Crystal & Space group & System & measured & Functional & Calculated energy band gap [eV] \\
\hline
O$_{2}$Si & P6$_{4}$22, #181 & +1% uniaxial strain along [11-20] & unstrained O2Si (amorphous, fused silica): band gap = 9.0 eV (298 K) & PBE0@PBE & 8.3 \\
ordered Mg$_{0.625}$Cd$_{0.375}$S & P$\bar{4}$, #81 & +1% uniaxial strain along [100] & - & WC & 2.4 \\
Li2PdO2 & Immm & -2.25% uniaxial strain along [010] & - & PBE0@PBE & 3.8 \\
Pb2SnTiO6 & P4mm & - & - & PBE0 & 4.0 \\
AuC$_{2}$Co & Amm2, #38 & - & - & DFT (LDA) & 0.0 \\
L10 GaMn & - & - & - & DFT-r2SCAN & 0.0 \\
ordered Ge$_{0.5}$Si$_{0.5}$O$_{2}$ & C2, #5 & C2 order with 75% unlike pairs & - & DFT-HSE06 & 6.1 \\
Cu$_{2}$HgS$_{4}$Si & I$\bar{4}$, #82 & - & - & DFT-PBE & 0.6 \\